DFT results

* Cu2Al (I4/mmm, No. 139): a learned potential, which relaxed it where DFT didn't volume, as a learned potential alone relaxes it 12.45 Å³ per atom, formation energy, as a learned potential alone relaxes it -0.197 eV per atom, energy above rivals, as a learned potential alone relaxes it 5 meV per atom